TlBiO2 (space group P-4); r2SCAN+rVV10; mass per unit volume: 9.51 g/cm3; decomposition energy ΔE$_d$ (compound minus competing phases): 6 meV/atom; cohesion energy: 3.75 eV atom⁻¹
Ti$_2$Be$_3$P (space group P6$_3$/mmc), spin-paired calculation; r2SCAN meta-GGA; mass per unit volume: 3.87 g/cm3; cohesion energy: 4.54 eV atom⁻¹; density of states at the Fermi energy: 0.498 per eV per atom
Ca$_3$Y$_7$Si$_6$ (space group P-62m); r2SCAN meta-GGA; mass per unit volume: 3.69 g/cm3; decomposition energy ΔE$_d$ (compound minus competing phases): 40 meV/atom; cohesion energy: 4.63 eV atom⁻¹; density of states at the Fermi energy: 0.32 per eV per atom
LaPdIn$_2$ (space group Cmcm); r2SCAN meta-GGA; mass per unit volume: 8.26 g/cm3; decomposition energy ΔE$_d$ (compound minus competing phases): -2 meV/atom; cohesion energy: 3.98 eV atom⁻¹; density of states at the Fermi energy: 0.77 per eV per atom
BiNaF6 (space group R-3, #148); r2SCAN meta-GGA; mass per unit volume: 4.58 g/cm3; cohesion energy: 3.42 eV atom⁻¹
Rb$_2$Mn$_2$CrS$_4$ (space group Ima2); r2SCAN meta-GGA; mass per unit volume: 3.50 g/cm3; decomposition energy ΔE$_d$ (compound minus competing phases): 29 meV/atom; cohesion energy: 3.79 eV atom⁻¹
Gd2AuGe (space group Amm2); r2SCAN meta-GGA; mass per unit volume: 9.95 g/cm3; decomposition energy ΔE$_d$ (compound minus competing phases): -2 meV/atom; cohesion energy: 4.74 eV atom⁻¹; density of states at the Fermi energy: 0.56 per eV per atom
CsAuHg (space group Cmcm); r2SCAN+rVV10; mass per unit volume: 8.31 g/cm3; decomposition energy ΔE$_d$ (compound minus competing phases): 109 meV/atom; cohesion energy: 1.97 eV atom⁻¹
K$_2$PbO$_3$ (space group Cmc2$_1$); r2SCAN meta-GGA; mass per unit volume: 4.98 g/cm3; decomposition energy ΔE$_d$ (compound minus competing phases): 29 meV/atom; cohesion energy: 3.55 eV atom⁻¹
Nb$_3$Be$_2$ (space group P4/mbm); r2SCAN meta-GGA; mass per unit volume: 6.92 g/cm3; decomposition energy ΔE$_d$ (compound minus competing phases): -13 meV/atom; cohesion energy: 5.53 eV atom⁻¹; density of states at the Fermi energy: 0.85 per eV per atom
ThNF (space group P4/nmm); r2SCAN meta-GGA; mass per unit volume: 8.97 g/cm3; decomposition energy ΔE$_d$ (compound minus competing phases): 131 meV/atom; cohesion energy: 6.85 eV atom⁻¹
PtI8 (space group C2/m); r2SCAN+D4; mass per unit volume: 5.33 g/cm3
Rb$_2$PdSe$_4$S$_2$ (space group P4$_2$/m); r2SCAN+rVV10; mass per unit volume: 4.34 g/cm3; cohesion energy: 3.15 eV atom⁻¹
Cu$_2$ZnO$_3$ (space group F222); r2SCAN meta-GGA; mass per unit volume: 5.99 g/cm3; decomposition energy ΔE$_d$ (compound minus competing phases): 39 meV/atom; cohesion energy: 3.98 eV atom⁻¹
SrZnSn (space group P-6m2); r2SCAN meta-GGA; mass per unit volume: 5.26 g/cm3; cohesion energy: 2.76 eV atom⁻¹; density of states at the Fermi energy: 0.39 per eV per atom
RhIrAl$_2$ (space group Fm-3m); r2SCAN meta-GGA; mass per unit volume: 10.88 g/cm3; decomposition energy ΔE$_d$ (compound minus competing phases): -3 meV/atom; cohesion energy: 6.04 eV atom⁻¹; density of states at the Fermi energy: 0.29 per eV per atom